Simulation summary

Compound	Symmetry	Case	Functional	Remark	Magnetic moment [μB/atom]
PdNi2	P-3m1	(10-10) surface, 9.0 Å film	r2SCAN+rVV10	-	0.66
hexagonal Mn2AsSb(11-20) surface	P-6m2	7.5 Å slab	HSE06	-	2.00
SrNiTeO6	P312	(11-20) surface, 5.0 Å film	HSE06	-	0.22
Fe4P2O11	P-1	-	HSE06	not the ground state	1.18